Simulation summary

formula	symmetry	system	theory	remark	result
orthorhombic Si3Ti2V	Amm2, #38	-0.8% biaxial strain in the (100) plane	DFT-LDA	-	electronic DOS in a window of about ±0.2 eV centered on the Fermi energy 0.634 states/eV per atom
SrCaPt2Ga	Imm2	-1.5% biaxial strain in the (010) plane	DFT (PBEsol)	-	electronic DOS in a window of about ±0.2 eV centered on the Fermi energy 0.394 states/eV per atom; E_strain 4.654 meV atom⁻¹; mean biaxial stress (tension positive) -2.280 GPa
tetragonal Ag2LaZn4	I4/mmm, #139	-	vdW-DF-C09	-	electronic DOS in a window of about ±0.2 eV centered on the Fermi energy 0.280 states/eV per atom
tetragonal MoNTa	P4/nmm, #129	-	DFT (PBEsol)	-	electronic DOS in a window of about ±0.2 eV centered on the Fermi energy 0.251 states/eV per atom
Ru2FePd5	I4/mmm	-	DFT-LDA	not the ground state	electronic DOS in a window of about ±0.2 eV centered on the Fermi energy 1.356 states/eV per atom; spin polarization near the Fermi level -8.03 %; largest single-site spin moment (m_max) 3.026 μB
orthorhombic AgCu4In	Cmmm, #65	-	HSE06 hybrid DFT	-	electronic DOS in a window of about ±0.2 eV centered on the Fermi energy 0.239 states/eV per atom
tetragonal AgBaCd2Zn	I4mm, #107	-	r²SCAN+D3(BJ)+SOC	-	electronic DOS in a window of about ±0.2 eV centered on the Fermi energy 0.618 states/eV per atom
Ta2Mo3	R-3m	-	DFT (PBEsol)	-	electronic DOS in a window of about ±0.2 eV centered on the Fermi energy 0.484 states/eV per atom; shear modulus (VRH average) 107.2 GPa; modulus of elasticity (Hill average) 281.8 GPa; elastic constant C11 394.7 GPa; elastic constant C12 176.7 GPa; elastic constant C13 196.9 GPa
tetragonal As4Hg2PbSn	I-42m, #121	on the lattice of Hg2SnGeAs4	HSE06 hybrid DFT	-	electronic DOS in a window of about ±0.2 eV centered on the Fermi energy 0.050 states/eV per atom
tetragonal Al2CuNiPt2Ti2	P-4m2, #115	-3% uniaxial strain along [001]	r2SCAN meta-GGA	-	electronic DOS in a window of about ±0.2 eV centered on the Fermi energy 0.593 states/eV per atom; E_strain 1.814 meV atom⁻¹; applied uniaxial stress (σ > 0 for tension) -1.349 GPa
rhombohedral ordered In1.5Al0.5Se3	R3, #146	-0.75% biaxial strain in the (0001) plane	DFT (PBEsol)	-	electronic DOS in a window of about ±0.2 eV centered on the Fermi energy 0.109 states/eV per atom; E_strain 1.119 meV atom⁻¹; mean biaxial stress (tension positive) -1.002 GPa
monoclinic AsBiPSbTi4	P2/m, #10	-	r2SCAN meta-GGA	-	electronic DOS in a window of about ±0.2 eV centered on the Fermi energy 0.632 states/eV per atom
cubic Bi2Pd	Fm-3m, #225	-	HSE06 hybrid DFT	-	electronic DOS in a window of about ±0.2 eV centered on the Fermi energy 0.296 states/eV per atom; average band velocity magnitude at E_F 9.864 10⁵ m/s
tetragonal MnRu2Ta	P4/mmm, #123	-	DFT (PBEsol)	-	electronic DOS in a window of about ±0.2 eV centered on the Fermi energy 0.469 states/eV per atom; average band velocity magnitude at E_F 3.978 10⁵ m/s; spin polarization near the Fermi level 45.95 %; shear modulus (VRH average) 119.2 GPa; modulus of elasticity (Hill average) 309.4 GPa; elastic constant C11 404.7 GPa
tetragonal Co2Ge2La	I4/mmm, #139	-	LDA+U	-	electronic DOS in a window of about ±0.2 eV centered on the Fermi energy 0.909 states/eV per atom
SrCuZn2In	Imm2	-	HSEsol	-	electronic DOS in a window of about ±0.2 eV centered on the Fermi energy 0.446 states/eV per atom
Ta4NbN5	P-6m2	-	OFR2	-	electronic DOS in a window of about ±0.2 eV centered on the Fermi energy 0.035 states/eV per atom
cubic MgPtTiZn	F-43m, #216	-	DFT-LDA	-	electronic DOS in a window of about ±0.2 eV centered on the Fermi energy 0.500 states/eV per atom; average band velocity magnitude at E_F 2.904 10⁵ m/s
monoclinic MoS6Zr2	C2/m, #12	-	r2SCAN meta-GGA	-	electronic DOS in a window of about ±0.2 eV centered on the Fermi energy 0.344 states/eV per atom; spin polarization near the Fermi level 99.86 %; largest single-site spin moment (m_max) 1.519 μB
cubic CaNSc3	Pm-3m, #221	-	WC	-	electronic DOS in a window of about ±0.2 eV centered on the Fermi energy 1.428 states/eV per atom
tetragonal gadolinium nickel borocarbide	I4/mmm, #139	-	r2SCAN meta-GGA	-	electronic DOS in a window of about ±0.2 eV centered on the Fermi energy 0.421 states/eV per atom; spin polarization near the Fermi level 2.93 %; largest single-site spin moment (m_max) 6.932 μB
rhombohedral CrV3Zr2	R-3m, #166	-	HSE06 hybrid DFT	-	electronic DOS in a window of about ±0.2 eV centered on the Fermi energy 0.609 states/eV per atom
tetragonal Ni2Si3V	P-4m2, #115	-	vdW-DF3-opt2	-	electronic DOS in a window of about ±0.2 eV centered on the Fermi energy 0.729 states/eV per atom
tetragonal Ag2Au4Ca	I4/mmm, #139	-	DFT (PBEsol)	-	electronic DOS in a window of about ±0.2 eV centered on the Fermi energy 0.322 states/eV per atom; shear modulus (VRH average) 27.42 GPa; modulus of elasticity (Hill average) 76.09 GPa; elastic constant C11 147.3 GPa; elastic constant C12 101.0 GPa; elastic constant C13 81.46 GPa